DFT results

Crystal, Space group, Case, Method, Remark, Result
Mg4SSeTe2, #6, -, PET-OMat-S+D3(BJ) (machine-learned potential), without LO-TO splitting, highest-frequency Γ mode without LO–TO splitting 342 1/cm
AgAuBi2K4, #12, -1% biaxial strain in the (100) plane, PBE+D3(BJ), -, computed VBM–CBM gap 1.1 eV
BaCaSn2O6, P4/mmm, -, rigid-ion Morse (force field), -, lowest ω_opt(Γ) (< 0 if imaginary) -42.30 1/cm
ScBiFe2O6, R3, -, GGA-PBE, not the ground state, a-axis length 5.448 Å; unit-cell parameter c 14.37 Å; mass density 6.226 g/cm3; avg. NN distance rNN 2.002 Å
Ga2Mg4O7, #194, -, GGA-PBEsol, -, mass density 3.963 g/cm3; avg. NN distance rNN 1.959 Å; a-axis length 3.231 Å; unit-cell parameter c 32.32 Å; mean bond length between the Mg site and its 4 nearest neighbours 1.965 Å
C5Nb2Ta3, #8, on the lattice of Ta3Nb2N5, GGA-PBEsol, -, density of electronic states g(E) within roughly 0.2 eV on either side of the Fermi level 0.706 states/eV per atom
ClNi3PSn2, #160, -, PET-OMat-S (machine-learned potential), -, polycrystalline shear modulus in the Voigt-Reuss-Hill approximation 28.20 GPa; Young's modulus E in the Hill approximation 74.43 GPa; C11 99.59 GPa; C12 45.53 GPa; C13 53.21 GPa; C33 120.7 GPa
GeSc2S2Te2, Cm, at 4 GPa, rev-vdW-DF2, doubtful: the gap is so narrow that the bands may be crossed or inverted, computed VBM–CBM gap 0.1 eV
Al2Ga3P5, #8, -1% uniaxial strain along [100], HSE06@PBE, -, computed lowest direct band-gap energy E_dir 2.834 eV
WMoSe4, -, sheet, GGA-PBEsol, -, conduction band minimum below the vacuum level 3.7 eV
MoN2Ta, #25, -, GGA-PBE, -, density of electronic states g(E) within roughly 0.2 eV on either side of the Fermi level 0.397 states/eV per atom; ⟨vF⟩ 4.355 10⁵ m/s; polycrystalline shear modulus in the Voigt-Reuss-Hill approximation 181.9 GPa; Young's modulus E in the Hill approximation 462.7 GPa; direction-averaged Drude plasma frequency 4.629 eV; (ρλ)_avg over directions 11.41 10⁻¹⁶ Ω m²
GeSi3C4, P3m1, -0.75% uniaxial strain along [0001], GGA-PBEsol, -, average transverse strain 0.077 %